First-principles data

[PBEsol on r2SCAN+rVV10 geometries] freestanding Hf0.5Zr0.5O2 membrane with (101) faces and 6 cation layers, derived from the tetragonal P42/nmc polymorph, indexed on a 3.6 × 3.6 × 5.2 Å cell, Hf and Zr in alternate planes, with 2 H2O taken up on each face, doped with 1 Sr for Hf and 1 O vacancy per 45 Å² cell, dopants in the middle layers (remark: not checked against measurements): solution energy (taking up rock-salt SrO and giving off monoclinic HfO2) = -0.102 eV per Sr